Computed values

WMo2Se4Te2 (Cm), 2D sheet, 1 layer
functional: rev-vdW-DF2
calculated lowest direct band-gap energy E_dir: 1.383 eV

VWB4 (Pmmm)
functional: MACE-MPA-0 (machine-learned potential)
volume: 8.3 Å³ per atom

MgAg2Cu (I-4m2)
functional: hybrid DFT (HSE06)
remark: doubtful: it includes the strain energy of another functional's geometry
formation energy per atom: -0.09 eV atom⁻¹

LaRhGe (11-20) (P6_3/mmc), 8.5 Å film
functional: hybrid DFT (HSE06)
near-Fermi-level density of states (DOS, window half-width ≈ 0.2 eV): 0.402 states/eV per atom

BiRhBr6 (C2)
functional: DFT-LDA
remark: without LO-TO splitting
top zone-centre optical mode: 259 cm^-1

HfAuAl (F-43m), neutral Hf self-interstitial (Hf_{i}), 48-atom cell, from the pure elements
functional: DFT (PBEsol)
remark: doubtful
formation enthalpy: 1.98 eV

Sc5Ir6Sn (C2/m), neutral antisite Ir on the Sc sublattice (IrSc) (site 2 of 3), 24-atom cell, from the pure elements
functional: r2SCAN+SOC
remark: doubtful: it includes the strain energy of another functional's geometry
formation enthalpy: 3.45 eV

Y4AuAl3 (P4/mmm), neutral Y interstitial, 32-atom cell, from the pure elements
functional: r2SCAN+SOC
remark: doubtful: it includes the strain energy of another functional's geometry
formation enthalpy: 2.40 eV

CsPH (P1), neutral vacant H site (VH) (3-fold site), 36-atom cell
functional: DFT (PBEsol)
cell spin magnetic moment: 1 Bohr magnetons
maximum site-projected spin moment: 0.214 Bohr magnetons

Sr2CuO2Br (R-3m), I substituting for Br, 1 in 4
functional: hybrid DFT (HSE06)
remark: doubtful: it includes the strain energy of another functional's geometry
ΔE_sub: 0.83 eV

YFeC (P4_2/mmc), substitutional Sr impurity at the Y site (SrY), 1 in 8
functional: DFT (r2SCAN)
ΔE_sub: 2.18 eV

ordered Cd0.25Zn0.75S (010) (Pmn2_1), 13.4 Å film
functional: DFT (r2SCAN)
γ_surf: 0.58 J/m^2